{"formula": "non-crystalline HfO2 with 6.7 surface OH groups per square nanometer", "case": "reaction C4H11O3Si* + H2O → Si(nBu)(OH)3 + OH* at a full inhibitor layer of butyltrihydroxysilane (bound by Si(nBu)(OH)3 + OH* → SiC4H11O3* + H2O; 4.2 per nm²), 1.19 nm² cell", "xc": "r2SCAN+rVV10", "remark": "one patch of a glass that a learned potential made; the reference surface relaxed to a lower form", "H-O distance at the transition state (a bond that the reaction forms) [Å]": 1.09, "O-Hf distance at the transition state (a bond that the reaction forms) [Å]": 2.28, "O-H distance at the transition state (a bond that the reaction breaks) [Å]": 1.36, "O-Hf distance at the transition state (a bond that the reaction breaks, shorter of two) [Å]": 2.21, "O-Hf distance at the transition state (a bond that the reaction breaks, longer of two) [Å]": 2.52, "lower bound on the transition state's imaginary frequency [cm-1]": 164}
{"formula": "θ-TaN(0001) with a complete NH layer occupying the sites of the next N layer", "case": "MoCl5 adsorbed, 0.89 nm² cell", "xc": "r2SCAN+rVV10", "remark": "crowded by its periodic images; includes a change of the surface's moments; the adsorbed molecule is an ion", "shortest distance from the molecule's Cl to the surface's H [Å]": 2.45, "elongation of the molecule's most stretched Mo-Cl bond on adsorption [%]": 4, "net Bader charge of the adsorbed molecule [e]": -0.82}
{"formula": "NH-functionalized TiN(111) with all sites of the next N plane taken by NH", "case": "reaction N-H* + MoF6 → N-MoF5* + HF, 0.93 nm² cell, gas at 10 Pa", "xc": "transition-state theory on r2SCAN+rVV10", "remark": "this method missed its lab check on sticking probabilities; crowded by its periodic images; the adsorbed molecule is an ion", "Arrhenius activation energy of the reaction from the adsorbed state (250 °C) [eV]": 1.57, "log10 of the prefactor of the reaction from the adsorbed state in s⁻¹ (250 °C)": 10.8, "log10 of the rate constant of the reaction from the adsorbed state in s⁻¹ (250 °C)": -4.3}
{"formula": "bare Mo(110)", "case": "reaction [C4H9O3P]H* + MoF6 → [C4H9O3P]MoF5* + HF at a full inhibitor layer of butylphosphonic acid (bound by BuPO3H2 → PC4H10O3* + ½ H2; 5.9 per nm²), 1.54 nm² cell, gas at 10 Pa", "xc": "transition-state theory on optB88-vdW//r2SCAN+rVV10", "remark": "not checked against measurements; each molecule is taken to wait as the bound ion; from a constrained structure, not a true saddle; its electronic state is in doubt; with estimated vibrations", "log10 of the reaction probability per collision (400 °C)": -28.7}
{"formula": "hydroxylated monoclinic ZrO2(-111), with 4.5 bridging OH per nm², carrying the product of O-H* + MoOCl4 → O-MoOCl3* + HCl", "case": "reaction MoOCl3* + H2 → MoHCl3(OH)*, 1.33 nm² cell", "xc": "ωB97M-V//r2SCAN+rVV10", "remark": "not checked against measurements", "activation barrier (from the adsorbed state) [eV]": 2.16, "transition-state energy (relative to the separated reactants) [eV]": 1.96, "reaction energy (from the separated reactants to the adsorbed products) [eV]": 0.34}
{"formula": "methylated amorphous SiO2 (a model of SiOCH), with 2.8 Si-CH3 and 1.4 OH per nm², carrying the product of O-H* + Mo(NMe2)4 → O-Mo(NMe2)3* + HNMe2", "case": "H2 adsorbed, 1.45 nm² cell", "xc": "ωB97M-V//r2SCAN+rVV10", "remark": "not checked against measurements; a bond of the adsorbed molecule is much longer than in the gas; one patch of a glass that a learned potential made; the slab may have a lower form", "molecular adsorption energy (negative if bound) [eV]": 0.02}
{"formula": "clean (110) surface of NiAl", "case": "reaction Ru(dmbd)(CO)3 → C9H9O3Ru* + H* (by C-H scission; Ru(dmbd)(CO)3 = tricarbonyl(2,3-dimethylbutadiene)ruthenium), 0.92 nm² cell", "xc": "r2SCAN+rVV10", "remark": "not checked against measurements; other bonds change too", "reaction energy (from the separated reactants to the adsorbed products) [eV]": -1.34}
{"formula": "Si0.5Ge0.5(100) surface in which each Si–Ge dimer has OH on Si and H on Ge, with the OH alternating between the two sides of the row", "case": "reaction O-[C3H9Si]* + MoCl5 → O-MoCl4* + [C3H9Si]Cl at a full inhibitor layer of (dimethylamino)trimethylsilane (bound by SiMe3(NMe2) + H* → SiC3H9* + C2H7N; 3.3 per nm²), less one molecule per cell,, 1.22 nm² cell, gas at 10 Pa", "xc": "transition-state theory on optB88-vdW//r2SCAN+rVV10", "remark": "not checked against measurements; an electron may have moved between the precursor and the surface; one random arrangement of the alloy; with estimated vibrations", "log10 of the net rate per site in s⁻¹, ignoring competing reactions (250 °C)": -11.7, "log10 of the net rate per site in s⁻¹, ignoring competing reactions (400 °C)": -9.3, "log10 of the net rate per site in s⁻¹, ignoring competing reactions (550 °C)": -7.8}
{"formula": "bare tungsten(110)", "case": "reaction [C6H13S]* + HfCl4 → Cl* + [C6H13S]HfCl3 at a full inhibitor layer of hexanethiol (bound by HexSH → C6H13S* + ½ H2; 6.1 per nm²), 1.48 nm² cell, gas at 10 Pa", "xc": "transition-state theory on r2SCAN+rVV10", "remark": "not checked against measurements; a higher saddle may lie on the way; an unconfirmed saddle; with estimated vibrations", "log10 of the prefactor of the reaction from the adsorbed state in s⁻¹ (250 °C)": 11.3}
{"formula": "amorphous Si3N4 with 4.3 NH2 and 4.3 NH per nm²", "case": "reaction N-H* + HfCl4 → N-HfCl3* + HCl at a full inhibitor layer of phenol (bound by phenol → C6H5O* + H*; 1.7 per nm²), 1.16 nm² cell", "xc": "r2SCAN+rVV10", "remark": "not checked against measurements; its edge-sharing tetrahedra may be unusually reactive; one patch of a glass that a learned potential made; the slab has a lower form", "transition-state energy (relative to the separated reactants) [eV]": -1.31, "activation barrier (from the adsorbed state) [eV]": 0.65, "shift of the transition-state energy by the inhibitor (inhibited less uninhibited surface, each at its best site) [eV]": -0.03, "reaction energy (from the separated reactants to the adsorbed products) [eV]": -2.01, "reaction energy (from the separated reactants to the separated products) [eV]": -0.93}
{"formula": "model Ru native oxide: disordered RuO2 overlayer on Ru(0001), 3.8 OH per nm²", "case": "H2 adsorbed on a full inhibitor layer of acetylacetone (enol) (bound by Hacac + OH* → C5H7O2* + H2O; 2.5 per nm²), 1.57 nm² cell", "xc": "r2SCAN+rVV10", "remark": "one patch of a glass that a learned potential made", "shortest distance from the molecule's H to the surface's O [Å]": 2.63, "net Bader charge of the adsorbed molecule [e]": 0.00}
{"formula": "bare copper(100)", "case": "reaction Ru(EtCp)2 → C14H17Ru* + H* (by C-H scission; Ru(EtCp)2 = bis(ethylcyclopentadienyl)ruthenium) at a full inhibitor layer of (dimethylamino)trimethylsilane (bound by SiMe3(NMe2) → SiC5H14N* + ½ H2; 2.0 per nm²), 1.01 nm² cell", "xc": "r2SCAN+rVV10", "remark": "not checked against measurements; crowded by its periodic images", "activation barrier (from the adsorbed state) [eV]": 1.98}
{"formula": "bare ruthenium(0001)", "case": "reaction C4H10N* + H2 → BuNH2 + H* at a full inhibitor layer of butylamine (bound by BuNH2 → C4H10N* + ½ H2; 2.5 per nm²), 1.57 nm² cell, gas at 10 Pa", "xc": "transition-state theory on r2SCAN+rVV10", "remark": "this method missed its lab check on layers' densities and losses; a lower path may exist", "log10 of the reverse rate constant in s⁻¹ (250 °C)": 1.1, "log10 of the reaction probability per collision (250 °C)": -3.9}
{"formula": "amorphous Al2O3 with 7.2 OH per nm², carrying the product of Ru(chd)(CO)3 → Ru(chd)(CO)2* + CO", "case": "H2 adsorbed, 1.11 nm² cell", "xc": "r2SCAN+rVV10", "remark": "one patch of a glass that a learned potential made; the slab has a lower form", "shortest distance from the molecule's H to the surface's H [Å]": 2.28, "net Bader charge of the adsorbed molecule [e]": 0.00}
{"formula": "a-Si2N2O surface with 1.7 NH2 nm⁻², 3.4 OH nm⁻² and 3.4 NH nm⁻²", "case": "reaction O-H* + Hf(MeCp)2Me(OMe) → O-Hf(MeCp)2Me* + MeOH (Hf(MeCp)2Me(OMe) = methoxo(methyl)bis(methylcyclopentadienyl)hafnium), 1.18 nm² cell, gas at 10 Pa", "xc": "transition-state theory on optB88-vdW//r2SCAN+rVV10", "remark": "r2SCAN+rVV10 missed its lab check on sticking probabilities; its edge-sharing tetrahedra may be unusually reactive; one patch of a glass that a learned potential made; the slab has a lower form", "log10 of the net rate per site in s⁻¹, ignoring competing reactions (150 °C)": 3.4, "log10 of the net rate per site in s⁻¹, ignoring competing reactions (250 °C)": 2.5, "log10 of the net rate per site in s⁻¹, ignoring competing reactions (350 °C)": 1.5, "log10 of the net rate per site in s⁻¹, ignoring competing reactions (450 °C)": 0.8}
{"formula": "bare TiC(100)", "case": "tetrakis(dimethylamido)hafnium adsorbed, 1.21 nm² cell, gas at 10 Pa", "xc": "transition-state theory on optB88-vdW//r2SCAN+rVV10", "remark": "not checked against measurements", "log10 of the equilibrium fractional coverage by the intact molecule, ignoring reactions (250 °C)": 0.0}
{"formula": "wurtzite CoO(0001) with 5.7 bridging OH per nm² (a model of native cobalt oxide)", "case": "reaction O-H* + Mo(PhEt)2 → O-Mo(PhEt)(PhEt·H)* (Mo(PhEt)2 = bis(ethylbenzene)molybdenum), 1.40 nm² cell", "xc": "r2SCAN+rVV10", "remark": "this method missed its lab check on barriers; a lower path may exist", "activation barrier (from the adsorbed state) [eV]": 1.71, "transition-state energy (relative to the separated reactants) [eV]": 0.59}
{"formula": "bare rhodium(111)", "case": "reaction Ru(EtCp)2 → C14H17Ru* + H* (by C-H scission; Ru(EtCp)2 = bis(ethylcyclopentadienyl)ruthenium) at a full inhibitor layer of butanethiol (bound by BuSH → C4H9S* + ½ H2; 7.0 per nm²), less one molecule per cell,, 0.99 nm² cell", "xc": "rev-vdW-DF2//r2SCAN+rVV10", "remark": "not checked against measurements; a higher saddle may lie on the way; its electronic state is in doubt; r2SCAN+rVV10's magnetism here may be an artefact; the reference layer relaxed to a lower form", "transition-state energy (relative to the separated reactants) [eV]": 3.35, "activation barrier (from the adsorbed state) [eV]": 3.98, "shift of the transition-state energy by the inhibitor (inhibited less uninhibited surface, each at its best site) [eV]": 4.78}
{"formula": "bare cobalt(0001)", "case": "dicobalt hexacarbonyl tert-butylacetylene adsorbed, 1.47 nm² cell", "xc": "r2SCAN+rVV10", "shortest distance from the molecule's C to the surface's Co [Å]": 1.94, "shortest distance from the molecule's H to the surface's Co [Å]": 1.62, "shortest distance from the molecule's Co to the surface's Co [Å]": 2.41, "elongation of the molecule's most stretched C-Co bond on adsorption [%]": 18, "net Bader charge of the adsorbed molecule [e]": -2.50}
{"formula": "non-crystalline InGaZnO4 with 6.9 surface OH groups per square nanometer", "case": "reaction Ru(dmbd)(CO)3 → Ru(dmbd)(CO)2* + CO (Ru(dmbd)(CO)3 = tricarbonyl(2,3-dimethylbutadiene)ruthenium), 1.16 nm² cell", "xc": "HSE06-D3(BJ)//r2SCAN+rVV10", "remark": "not checked against measurements; one patch of a glass that a learned potential made; the slab has a lower form", "reaction energy (from the separated reactants to the adsorbed products) [eV]": 0.05, "reaction energy (from the separated reactants to the separated products) [eV]": 0.35, "desorption energy of the gaseous product [eV]": 0.31}